Computed values

β-tridymite SiO2 (P6_3/mmc, no. 194), under +0.75% shear between [11-20] and [0001]
functional: SevenNet-l3i5 (machine-learned potential)
energy relative to the unstrained cell: 0.138 meV/atom
shear stress: 0.340 GPa

ordered Ba0.75Sr0.25Po (Pm-3m, no. 221)
functional: LAK
energy of formation: -1.7 eV per atom

Au6In2Ag (C2/m)
functional: PBEsol
volume: 18 Å³ per atom

Mg4SnSiO8 (P3m1), +2% uniaxial strain along [1-100], other dimensions held
functional: PBEsol
mean electron mass: 0.41 electron masses

C10H8N6 (P2_1/c, no. 14), under +1.12% shear between [100] and [010]
functional: SCAN0
calculated smallest direct gap: 5.227 eV

MgCdZn5O7 (R3m, no. 160)
functional: r²SCAN
mean electron mass: 0.21 electron masses

Pt4NiCu3 (P4/mmm), +3% uniaxial strain along [100]
functional: r²SCAN
net moment: 0.2 μB per atom

Mo4NiGaC2 (P-6m2, no. 187)
functional: r²SCAN
volume: 13 Å³ per atom

In6WO12 (R-3, no. 148), at the lattice parameters of Tl6WO12
functional: PBEsol
calculated band gap: 1.1 eV

VNiGe (P-6m2, no. 187), under +3% shear between [0001] and [1-100]
functional: PBEsol
density of states within about 0.2 eV of the Fermi level: 1.066 states/eV per atom
mean Fermi velocity: 1.828 10⁵ m/s
energy relative to the unstrained cell: 2.921 meV/atom
shear stress: 2.489 GPa

Cs2RbCd12As9 (Cmmm, no. 65)
functional: PET-MAD-S 1.6 (machine-learned potential)
remark: without LO-TO splitting
top optical phonon: 190 cm⁻¹

Sc4RhAu2Ga (R-3m, no. 166)
functional: PBEsol
lowest optical phonon at the zone centre (negative if imaginary): 42.71 cm⁻¹

CuBiOTe (P4/nmm)
functional: MACE-MPA-0 (machine-learned potential)
energy of formation: -0.6 eV per atom

LuInS3 (Cmc2_1, no. 36)
functional: r²SCAN+D3(BJ)
energy of formation: -1.6 eV per atom

NaTiTa2O6 (Fm-3m, no. 225)
functional: MACE-MPA-0 (machine-learned potential)
longitudinal speed of sound in a polycrystal: 6.342 km/s
transverse speed of sound in a polycrystal: 3.020 km/s
elastic Debye temperature: 433.7 K

ordered MgSe0.125Te0.875 (Fmm2, no. 42)
functional: PBEsol
remark: doubtful
hole mass (harmonic mean over directions): 0.740 m_e

Ni3IrPt4 (I4/mmm)
functional: MS0
remark: doubtful: it includes the strain energy of another functional's geometry
energy of formation: -0.1 eV per atom

CaSbO3 (C2/m)
functional: r²SCAN
bulk modulus: 146 GPa

CuCrO4 (Cmcm, no. 63), uniaxial strain ∥ [100]: -0.8%
functional: r²SCAN
mean distance to the nearest neighbour: 1.710 Å
shortest distance from O to its first shell of neighbours: 1.642 Å
longest distance from O to its first shell of neighbours: 1.697 Å
mean transverse strain: 0.343 %

Pb2CdSnTe4 (R3m, no. 160), pressure: 0.5 GPa
functional: HSE06
change in volume: -1.023 %

Cu3W13 (Amm2, no. 38)
functional: EAM (force field)
bulk modulus: 242 GPa

Mo4Pd5Pt3 (C2, no. 5)
functional: LDA
density of states within about 0.4 eV of the Fermi level: 0.652 states/eV per atom

MnPt7 (I4/mmm, no. 139), uniaxial strain ∥ [110]: +1.5%
functional: N12
density of states within about 0.2 eV of the Fermi level: 1.164 states/eV per atom
spin polarisation near the Fermi level: 21.47 %
largest spin moment on one atom: 3.569 μB

TaMoCN (P3m1), P3m1 order with 12% unlike pairs
functional: PBEsol
calculated band gap: 0.0 eV

Co3Mo3Pt2 (Pmm2, no. 25)
functional: r²SCAN
density of states within about 0.2 eV of the Fermi level: 0.747 states/eV per atom
spin polarisation near the Fermi level: -14.64 %
largest spin moment on one atom: 1.568 μB

ordered Hf2.5Zr0.5Se4 (P1, no. 1), uniaxial strain ∥ [001]: +1%
functional: MVS
density of states within about 0.4 eV of the Fermi level: 0.447 states/eV per atom

LaAlSi2 (P-3m1, no. 164)
functional: LDA
density of states within about 0.2 eV of the Fermi level: 0.316 states/eV per atom

Hf6RuRh (I4/mmm, no. 139)
functional: HSE06
lowest optical phonon at the zone centre (negative if imaginary): 84.74 cm⁻¹

PrAgAl3 (I4mm), +0.75% biaxial strain in the (100) plane
functional: PBEsol+U
net moment: 0.4 μB per atom

Mg2GeSiO6 (Cc, no. 9), uniaxial strain ∥ [001]: +2.4%
functional: r²SCAN+rVV10
calculated band gap: 4.0 eV

Sc3Te2S2 (C2/m, no. 12)
functional: MACE-MPA-0 (machine-learned potential)
energy of formation: -1.6 eV per atom

LiAlSiS4 (I-4)
functional: PET-OMAD-S (machine-learned potential)
energy of formation: -1.0 eV per atom